zinc blende InP; revPBE+D3(BJ); longitudinal speed of sound in a polycrystal: 4.783 km/s; transverse speed of sound in a polycrystal: 2.547 km/s; elastic Debye temperature: 287.4 K [observed: longitudinal speed of sound = 5.13 km/s (zincblende, 300 K), transverse speed of sound = 3.1 km/s, Debye temperature = 321 K]
SnGeSi14 (Cm); PET-OMat-S (machine-learned potential); longitudinal speed of sound in a polycrystal: 7.323 km/s; transverse speed of sound in a polycrystal: 4.380 km/s; elastic Debye temperature: 519.9 K
orthorhombic Ge7SnSi2 (Imm2, orthorhombic); PET-OMat-S (machine-learned potential); longitudinal speed of sound in a polycrystal: 4.913 km/s; transverse speed of sound in a polycrystal: 2.972 km/s; elastic Debye temperature: 337.9 K
hexagonal B4P3N (P63mc, hexagonal); GFN1-xTB (tight binding); longitudinal speed of sound in a polycrystal: 11.73 km/s; transverse speed of sound in a polycrystal: 7.356 km/s; elastic Debye temperature: 1109 K
InN (F-43m); DFT (PBEsol) (remark: doubtful); longitudinal speed of sound in a polycrystal: 5.414 km/s; transverse speed of sound in a polycrystal: 2.666 km/s; elastic Debye temperature: 357.9 K [observed: InN (wurtzite, P63mc): Debye temperature = 660 K (calorimetric, calorimetry)]
zinc blende GaP (F-43m, cubic); r2SCAN meta-GGA; longitudinal speed of sound in a polycrystal: 6.376 km/s; transverse speed of sound in a polycrystal: 3.713 km/s; elastic Debye temperature: 447.7 K [observed: longitudinal speed of sound = 6.33 km/s, transverse speed of sound = 3.75 km/s, Debye temperature = 445 K (cubic, 300 K)]
B3 AlAs; RPBE+D3; longitudinal speed of sound in a polycrystal: 5.856 km/s; transverse speed of sound in a polycrystal: 3.326 km/s; elastic Debye temperature: 385.9 K [observed: longitudinal speed of sound = 5.7 km/s (approximate, derived from GaAs/AlAs superlattice line frequencies with elastic model, along growth axis, Raman folded acoustic phonons), Debye temperature = 417 K (cubic, 300 K)]
zinc blende GaSb (F-43m, cubic); PBE+D3(BJ) (remark: doubtful); longitudinal speed of sound in a polycrystal: 3.940 km/s; transverse speed of sound in a polycrystal: 2.199 km/s; elastic Debye temperature: 237.1 K [observed: longitudinal speed of sound = 4.26 km/s (298 K), transverse speed of sound = 2.52 km/s, Debye temperature = 266 K]